Crystal	Symmetry	Case	Functional	Remark	Result
MnNiSi2	P21	-	r²SCAN	-	density 6.26 g/cm³; energy above competing phases 29 meV/atom; cohesive energy 4.69 eV/atom; states at Fermi level 0.18 per eV per atom
Cu2GaAlS4	I-4	-	derived from ABINIT (r²SCAN) and from the RPA on formation and cohesion (on r²SCAN's orbitals)	-	excess of the RPA's formation energy over the functional's -0.05 eV per atom
stannite-type CuZn2GaS4	-	-	r²SCAN+rVV10	-	bulk modulus 85 GPa
CHCl3	Pnma	-	r²SCAN+rVV10	-	magnetic moment 0.00 μB/atom
Li4TiS4	I-42m	(001) surface	r²SCAN	-	surface energy 0.33 J/m2
Na2SnSe3	P2_1/c	-	r²SCAN+rVV10	-	formation energy -0.92 eV/atom
Ag2CdSnTe3S	P1	-	r²SCAN	-	density 5.70 g/cm³; energy above competing phases 19 meV/atom; cohesive energy 2.78 eV/atom
Zr2NiAl3	R-3m	(01-15) surface	r²SCAN	-	work function 3.93 eV
AlSI	P21/m	(001) surface	r²SCAN	-	ionization potential 5.78 eV
12R-Rb2LiFeF6	-	-	r²SCAN+U	the magnetic order is undecided	largest atomic moment 4.11 μB; magnetisation 0.00 T; lead of parallel spins over the best other order 0.0 meV per magnetic atom
ZrTi3N4	Cmmm	-	PBEsol	-	shear modulus 183 GPa; Young's modulus 453 GPa
HfCu4Si2	P4_2/mnm	-	r²SCAN	-	computed band gap 0.00 eV
IrCuB	Fdd2	-	r²SCAN	-	density 12.62 g/cm³; energy above competing phases -40 meV/atom; cohesive energy 5.95 eV/atom; states at Fermi level 0.16 per eV per atom
ordered Cd0.8Zn0.2O	R3m	-	derived from DFT (r²SCAN)	-	band gap of the r2SCAN run from which G0W0 starts 0.15 eV
NaLi2Cu3As2	R-3m	-	r²SCAN	-	magnetic moment 0.00 μB/atom
ordered AlSb0.5As0.5	P-4m2	-	derived from G0W0 from HSE06	-	widening of HSE06's gap by G0W0 0.39 eV